Calculated properties

| Crystal | Space group | Functional | Remark | BeZn2SSe2–BeZn2STe2 mixing energy (Imm2 endmembers as reference) [meV per atom] |
|---|---|---|---|---|
| BeZn2STeSe | C2 | r²SCAN+D3(BJ) | doubtful: it includes the strain energy of another functional's geometry | 9.223 |